Simulation summary

rhombohedral RbZn3ScS5 (space group R3m, no. 160) by HSEsol -> ΔE_f -1.35 eV/atom
monoclinic CsBi (space group P21/c, no. 14) by r²SCAN+rVV10 -> ΔE_f -0.54 eV/atom
KLu(SO4)2 (space group R-3) by r²SCAN -> ΔE_f -2.23 eV/atom
NiSnAs (space group Pmn21) by r²SCAN -> ΔE_f -0.20 eV/atom
trigonal nickel trifluoride (space group P312, no. 149) by HSE -> ΔE_f -1.88 eV/atom
orthorhombic Mn3AsS2 (space group Cmcm, no. 63) by r²SCAN -> ΔE_f -0.78 eV/atom
trigonal Ca2MnS3 (space group P-3m1, no. 164) by r²SCAN -> ΔE_f -1.96 eV/atom
ReGe2 (space group C2/m) by r²SCAN -> ΔE_f 0.03 eV/atom [experiment: ReGe2 (phase not stated): formation enthalpy -8.37 kJ/mol, or -0.0289 eV/atom (vapor-tension measurements)]
Cs3GeTe3 (space group C2/m) by GGA-PBE -> ΔE_f -0.84 eV/atom
tetragonal Rb2MoI2Cl4 (space group I4/mmm, no. 139) by r²SCAN+U+rVV10 -> ΔE_f -1.43 eV/atom
Pt2SeBr2 (space group I-4m2) by r²SCAN+D4 -> ΔE_f -0.35 eV/atom
monoclinic NaRuAs (space group P21/c, no. 14) by r²SCAN -> ΔE_f -0.22 eV/atom